Simulation summary

At the BEEF-vdW level, a S atom occupying a N lattice site (3-fold site) in a sheet of ditungsten trinitride (substituted fraction x = 1/21) shows a D(E) averaged from about 0.4 eV below to about 0.4 eV above EF of 0.320 states/eV per atom.

At the HSE06 level, an In atom occupying an Ag lattice site in ordered Sr0.75Ca0.25Ag (space group P4/mmm, No. 123) (substituted fraction x = 1/16) shows a D(E) averaged from about 0.4 eV below to about 0.4 eV above EF of 0.603 states/eV per atom.

According to rVV10, Nb4Cu3 (space group Cmmm) has a D(E) averaged from about 0.4 eV below to about 0.4 eV above EF of 0.903 states/eV per atom.

At the LDA level, a neutral Ir-on-Ca antisite (14-fold site) in Ca5Ir2Bi (space group Fmmm) (32-atom cell) shows a D(E) averaged from about 0.4 eV below to about 0.4 eV above EF of 0.517 states/eV per atom.

At the vdW-DF2 level, a Nb atom occupying a Zr lattice site in ordered Zr0.5Ti0.5Se2 (space group P2/m, No. 10) (substituted fraction x = 1/4) shows a D(E) averaged from about 0.4 eV below to about 0.4 eV above EF of 0.525 states/eV per atom.

According to mBEEF, CoAgAl2 (space group Fm-3m, No. 225) has a D(E) averaged from about 0.4 eV below to about 0.4 eV above EF of 0.567 states/eV per atom.

At the PBEsol level, a Mg atom occupying a Zn lattice site in La2CoZnBi (space group P4/mmm, No. 123) (substituted fraction x = 1/6) shows a D(E) averaged from about 0.4 eV below to about 0.4 eV above EF of 0.453 states/eV per atom.

At the r2SCAN level, LaCuNiGe2 (space group Cmme) shows a D(E) averaged from about 0.4 eV below to about 0.4 eV above EF of 0.414 states/eV per atom.

At the HSE06 level, Nb3Pd (space group Pm-3n, No. 223) shows a D(E) averaged from about 0.4 eV below to about 0.4 eV above EF of 0.837 states/eV per atom.

At the HSE06 level, a neutral Sc monovacancy in Mg7Sc (space group Fm-3m, No. 225) (64-atom simulation cell) shows a D(E) averaged from about 0.4 eV below to about 0.4 eV above EF of 0.567 states/eV per atom.

At the SOGGA level, a Pb atom occupying an Al lattice site (next to 5 Al, 4 Co and 1 Sc) in ScCo4Al8 (space group Immm, No. 71) (substituted fraction x = 1/16) shows a D(E) averaged from about 0.4 eV below to about 0.4 eV above EF of 0.704 states/eV per atom.

At the optB88-vdW level, Zr3Pt3AlGa2 (space group Amm2, No. 38) shows a D(E) averaged from about 0.4 eV below to about 0.4 eV above EF of 0.397 states/eV per atom.

According to r2SCAN-L, a neutral Ta monovacancy (site 2 of 2) in Hf2Ta2Se7Te (space group Pm, No. 6) (24-atom simulation cell) has a D(E) averaged from about 0.4 eV below to about 0.4 eV above EF of 0.320 states/eV per atom.

According to r2SCAN, Fe substituting for Al (2-fold site) in BaNi2Al9 (space group P6/mmm) (1 in 18) has a D(E) averaged from about 0.4 eV below to about 0.4 eV above EF of 0.311 states/eV per atom, a DOS spin polarization near EF of -18.38 %, a net spin magnetic moment per cell of 3.056 Bohr magnetons and a maximum site-projected spin moment of 2.796 Bohr magnetons.

According to AM05, a Pd atom occupying a Ru lattice site in La2RuNi3Si4 (space group P-4m2, No. 115) (substituted fraction x = 1/4) has a D(E) averaged from about 0.4 eV below to about 0.4 eV above EF of 0.543 states/eV per atom.

According to HSE06, a neutral interstitial Ne atom in Hf3N (space group P6322, No. 182) (24-atom simulation cell) (remark: doubtful: the average over energy may be far from the value at the Fermi level itself, and can even change the other way) has a D(E) averaged from about 0.4 eV below to about 0.4 eV above EF of 0.290 states/eV per atom.

At the r2SCAN+SOC level, Al substituting for Ga (site 2 of 3) in Y2IrPd3Ga4 (space group P-4m2) (1 in 12) shows a D(E) averaged from about 0.4 eV below to about 0.4 eV above EF of 0.517 states/eV per atom.

At the TM level, HfRu3C (space group Pm-3m, No. 221) shows a D(E) averaged from about 0.4 eV below to about 0.4 eV above EF of 0.318 states/eV per atom.

According to LDA, V6AlSn (space group Pm-3) has a D(E) averaged from about 0.4 eV below to about 0.4 eV above EF of 1.440 states/eV per atom.

According to mBEEF, Sc3FeSi3 (space group C2/m) has a D(E) averaged from about 0.4 eV below to about 0.4 eV above EF of 0.582 states/eV per atom.

According to r2SCAN+SOC, a N atom occupying a C lattice site (site 6 of 7) in Hf3Ta4C7 (space group Cm, No. 8) (substituted fraction x = 1/21) has a D(E) averaged from about 0.4 eV below to about 0.4 eV above EF of 0.256 states/eV per atom.

At the HSEsol level, Ti6MoCu (space group I4/mmm, No. 139) shows a D(E) averaged from about 0.4 eV below to about 0.4 eV above EF of 0.906 states/eV per atom.

According to HSE06, a neutral Pd monovacancy in PdCuZn2 (space group P4/mmm, No. 123) (32-atom simulation cell) has a D(E) averaged from about 0.4 eV below to about 0.4 eV above EF of 0.257 states/eV per atom.

At the r2SCAN level, Ti4CrCN4 (space group R3m) shows a D(E) averaged from about 0.4 eV below to about 0.4 eV above EF of 0.322 states/eV per atom, a DOS spin polarization near EF of -2.56 % and a maximum site-projected spin moment of 2.453 Bohr magnetons.

At the LDA level, Pt5S5Se4Te (space group P3m1, No. 156) shows a D(E) averaged from about 0.4 eV below to about 0.4 eV above EF of 0.269 states/eV per atom.

At the r2SCAN+SOC level, a neutral Mo vacancy in MoNi6Al (space group P4/mmm) (32-atom cell) shows a D(E) averaged from about 0.4 eV below to about 0.4 eV above EF of 0.737 states/eV per atom.

According to HSE06, a Ge atom occupying an In lattice site in Rh3In (space group I4/mmm, No. 139) (substituted fraction x = 1/8) has a D(E) averaged from about 0.4 eV below to about 0.4 eV above EF of 0.569 states/eV per atom.

At the rMS-RPBEl level, V5B2C (space group I4/mcm) shows a D(E) averaged from about 0.4 eV below to about 0.4 eV above EF of 0.464 states/eV per atom.

At the PBEsol level, TiAg2Al9 (space group P4/mmm, No. 123) shows a D(E) averaged from about 0.4 eV below to about 0.4 eV above EF of 0.416 states/eV per atom.

According to PBEsol, a Se atom occupying an O lattice site (site 2 of 2) in 6H-barium ruthenate (substituted fraction x = 1/18) has a D(E) averaged from about 0.4 eV below to about 0.4 eV above EF of 0.702 states/eV per atom.

At the LDA level, an I atom occupying a S lattice site (site 4 of 7) in TaW3S7Te (space group P3m1, No. 156) (substituted fraction x = 1/28) shows a D(E) averaged from about 0.4 eV below to about 0.4 eV above EF of 0.295 states/eV per atom.

According to r2SCAN+D3(BJ)-ATM, a Ga atom occupying a Zn lattice site in B2 ScZn (space group Pm-3m, No. 221) (substituted fraction x = 1/16) has a D(E) averaged from about 0.4 eV below to about 0.4 eV above EF of 0.723 states/eV per atom.